Computed values

beta-molybdenum digermanide, -1.6% strain applied along the [001] axis; r²SCAN (remark: without LO-TO splitting); highest-frequency Γ mode without LO–TO splitting: 277 1/cm